DFT results

| Formula | Theory | Remark | Overall diffusion activation energy (migration plus any defect formation) [eV] |
|---|---|---|---|
| lattice diffusion of Hf in fcc Ir | GGA-PBEsol | the same calculation in r2SCAN missed its lab check | 4.53 |
| volume diffusion of hydrogen in molybdenum | r²SCAN | this method missed its lab check | 0.17 |